First-principles data

Crystal  Symmetry  Case  Functional  Result
Ni$_{3}$GeSi$_{2}$  -  film, in (001) orientation,, ~8 Å slab cut parallel to {101} of the tetragonal parent structure, with Pt occupying the outermost Ni sites  DFT-r2SCAN  density of electronic states g(E) within roughly 0.2 eV on either side of the Fermi level 0.428 states/eV per atom
cubic Cr (chromium)  Im$\bar{3}$m  -  DFT-r2SCAN  density of electronic states g(E) within roughly 0.2 eV on either side of the Fermi level 0.604 states/eV per atom; average Fermi velocity 5.616 10⁵ m/s
(100)-oriented tetragonal HfCuSi$_{2}$ surface  P4/nmm  film thickness 7.3 Å  DFT-HSE06  density of electronic states g(E) within roughly 0.2 eV on either side of the Fermi level 0.404 states/eV per atom
tetragonal Sc$_{4}$Zr$_{5}$  I4/mmm  -  r²SCAN+D3(BJ)-ATM  density of electronic states g(E) within roughly 0.2 eV on either side of the Fermi level 1.283 states/eV per atom
BaSrPtSi  -  film, in (11$\bar{2}$0) orientation,, ≈11-Å-thick layer with the outermost Ba substituted by La, indices in the ordered crystal's lattice basis  HISS+SOC  density of electronic states g(E) within roughly 0.2 eV on either side of the Fermi level 0.578 states/eV per atom
(11$\bar{2}$0)-oriented rhombohedral SrIrZn$_{2}$ surface  R$\bar{3}$m  film thickness 6.4 Å  DFT-r2SCAN  density of electronic states g(E) within roughly 0.2 eV on either side of the Fermi level 0.387 states/eV per atom
(001)-oriented tetragonal VCuAl surface  P4/nmm  film thickness 8.4 Å  DFT (LDA)  density of electronic states g(E) within roughly 0.2 eV on either side of the Fermi level 0.613 states/eV per atom
TaNbNi2Al4  Cm  -  BEEF-vdW  density of electronic states g(E) within roughly 0.2 eV on either side of the Fermi level 0.752 states/eV per atom
Ti2Pt3Cu3  R32  (10-10) surface, 6.1 Å film  DFT-HSE06  density of electronic states g(E) within roughly 0.2 eV on either side of the Fermi level 0.459 states/eV per atom
trigonal ordered Sr$_{0.5}$Ca$_{0.5}$Si$_{2}$  P$\bar{3}$m1  -  BEEF-vdW  density of electronic states g(E) within roughly 0.2 eV on either side of the Fermi level 0.173 states/eV per atom
(100)-oriented orthorhombic PdAg$_{3}$ surface  Pmmn  film thickness 4.7 Å  BLYP  density of electronic states g(E) within roughly 0.2 eV on either side of the Fermi level 0.381 states/eV per atom
FrPbSb  C2/m  -  optB86b-vdW  density of electronic states g(E) within roughly 0.2 eV on either side of the Fermi level 0.189 states/eV per atom